First-principles data

r2SCAN meta-GGA predicts that a substitutional O impurity at the N site (site 1 of 3) in Hf$_4$ScN$_5$ in C2/m (substituted fraction x = 1/15) has a density of states N(E) averaged over approximately E$_F$ ± 0.4 eV of 0.285 states/eV per atom.
DFT (PBEsol) predicts that Ca substituting for Pd (site 2 of 3) in PdSe in P42/m (1 in 16) has a density of states N(E) averaged over approximately E$_F$ ± 0.4 eV of 0.335 states/eV per atom.
r²SCAN+SOC predicts that Ta2WMo in F-43m has a density of states N(E) averaged over approximately E$_F$ ± 0.4 eV of 0.729 states/eV per atom.
HSE06 hybrid DFT predicts that the neutral Mg vacancy in MgBa$_3$O in Pm$\bar{3}$m (40 atoms/cell) has a density of states N(E) averaged over approximately E$_F$ ± 0.4 eV of 0.714 states/eV per atom.
SOGGA predicts that Zn$_2$CdCa in P2$_1$/m has a density of states N(E) averaged over approximately E$_F$ ± 0.4 eV of 0.516 states/eV per atom.
DFT (PBEsol) predicts that Zn$_2$AuY$_3$ in P4/mmm has a density of states N(E) averaged over approximately E$_F$ ± 0.4 eV of 0.777 states/eV per atom.
r2SCAN meta-GGA gives a substitutional Ti dopant in α-tin (substituted fraction x = 1/32) a density of states N(E) averaged over approximately E$_F$ ± 0.4 eV of 0.144 states/eV per atom.
r²SCAN+D3(BJ) gives a substitutional Hf impurity at the Ta site in 2H-tantalum diselenide (substituted fraction x = 1/8) (remark: doubtful: the cells may differ in a second way, such as a distortion that only some of them made, so their differences needn't come from the stated change) a density of states N(E) averaged over approximately E$_F$ ± 0.4 eV of 0.507 states/eV per atom.
r2SCAN meta-GGA predicts that the neutral Rh vacancy in Pd$_7$Rh$_2$ in P$\bar{3}$1m (27 atoms/cell) has a density of states N(E) averaged over approximately E$_F$ ± 0.4 eV of 1.670 states/eV per atom.
r²SCAN+SOC gives the neutral Ga vacancy in GaCu$_2$RuSc$_4$ in R$\bar{3}$m (32 atoms/cell) a density of states N(E) averaged over approximately E$_F$ ± 0.4 eV of 0.616 states/eV per atom.
r2SCAN meta-GGA gives Sn6S5 in C2/m a density of states N(E) averaged over approximately E$_F$ ± 0.4 eV of 0.264 states/eV per atom.
DFT (PBEsol) predicts that the neutral As vacancy (site 1 of 2) in Y$_8$SiAs$_4$S$_3$ in R$\bar{3}$m (32 atoms/cell) has a density of states N(E) averaged over approximately E$_F$ ± 0.4 eV of 0.298 states/eV per atom.
revTPSS predicts that NiCu$_3$TeSe$_3$ in R3m has a density of states N(E) averaged over approximately E$_F$ ± 0.4 eV of 0.771 states/eV per atom.
DFT-LDA gives Al$_2$PAs in C2/m a density of states N(E) averaged over approximately E$_F$ ± 0.4 eV of 0.213 states/eV per atom.
r2SCAN meta-GGA predicts that Cu$_2$NiLa in R3m has a density of states N(E) averaged over approximately E$_F$ ± 0.4 eV of 0.562 states/eV per atom.
DFT-LDA gives SnAgMg in F$\bar{4}$3m a density of states N(E) averaged over approximately E$_F$ ± 0.4 eV of 0.342 states/eV per atom.
r2SCAN meta-GGA predicts that Pb substituting for In in Sc2InSe in P63/mmc (1 in 8) has a density of states N(E) averaged over approximately E$_F$ ± 0.4 eV of 0.537 states/eV per atom.
r²SCAN+rVV10 predicts that a substitutional Al impurity at the Pt site in sudovikovite (platinum diselenide) (substituted fraction x = 1/9) has a density of states N(E) averaged over approximately E$_F$ ± 0.4 eV of 0.186 states/eV per atom.
DFT (PBEsol) predicts that Cu$_3$LaGe$_2$ in P6$_3$/mmc has a density of states N(E) averaged over approximately E$_F$ ± 0.4 eV of 0.393 states/eV per atom, a VRH shear modulus G of 38.39 GPa, a Young's modulus (Voigt–Reuss–Hill average) of 103.0 GPa, a second-order elastic constant C$_{11}$ of 169.6 GPa, a second-order elastic constant C$_{12}$ of 117.0 GPa and a second-order elastic constant C$_{13}$ of 63.61 GPa.
LAK predicts that a neutral Ca-on-Pt antisite in PtMg$_2$Ca in Pnma (32 atoms/cell) has a density of states N(E) averaged over approximately E$_F$ ± 0.4 eV of 0.475 states/eV per atom.
r²SCAN+D3(BJ) predicts that Sc3TiN4 in Cmmm has a density of states N(E) averaged over approximately E$_F$ ± 0.4 eV of 0.188 states/eV per atom.
HISS gives NiY$_2$Ge$_6$ in Pm a density of states N(E) averaged over approximately E$_F$ ± 0.4 eV of 0.195 states/eV per atom.
AM05 gives Ti$_2$MgC in R3m a density of states N(E) averaged over approximately E$_F$ ± 0.4 eV of 0.765 states/eV per atom.
HISS predicts that Ti$_3$Sb in I4/mcm has a density of states N(E) averaged over approximately E$_F$ ± 0.4 eV of 0.661 states/eV per atom.